Task: estimate the MVS result for Ca5P8 [#12] ((001)-plane biaxial strain: +1%).
Answer: electron effective mass 0.50 electron masses